- a shorted capacitor of polar (Pca21) Hf0.5Zr0.5O2 (001) between W(110) electrodes, 8 cation planes thick, ordered alloy, bcc W strained to fit the film, abrupt single-domain model, polarization counted from cubic fluorite, with Ta in place of all the outermost cations and 1/2 O added for each outermost cation at its top interface, polarized away from the top interface, planes counted from the interface that the polarization points away from: r²SCAN+rVV10 (remark: not checked against measurements) LDOS at E_F (cation plane 7) 0.0092 per eV per cation, LDOS at E_F (cation plane 8) 0.22 per eV per cation
- orthorhombic (Pca2_1) Hf0.5Zr0.5O2(001) ferroelectric capacitor with Ti-terminated TiN(111) electrodes at zero bias, 8 cation planes thick, ordered alloy, rock-salt TiN strained to fit the film, abrupt single-domain model, polarization counted from cubic fluorite, with 1/6 O removed for each outermost cation at its top interface, polarized toward the top interface, planes counted from the interface that the polarization points away from: r²SCAN+rVV10 (remark: not checked against measurements) LDOS at E_F (cation plane 7) 0.11 per eV per cation, LDOS at E_F (cation plane 8) 0.38 per eV per cation